Computed values

When the (110) face of Fe4PtPd2Ni3 in P4mm (7.4 Å film) is calculated with DFT (r2SCAN), the net magnetic moment is 1.55 μB per atom. When the (100) face of orthorhombic perovskite TbCoO3 (5.5 Å film) is calculated with DFT (PBEsol), the net magnetic moment is 1.60 μB per atom. We ran DFT (PBEsol) on the (10-11) face of MnNiSe3 in R-3 (10.1 Å film) and found that its net magnetic moment is 0.46 μB per atom. When a (0001) surface slab of Mn2Ga2Si (about 10 Å thick (on the ordered crystal's own axes), with In for the outermost Ga) is calculated with SOGGA, the net magnetic moment is 0.81 μB per atom.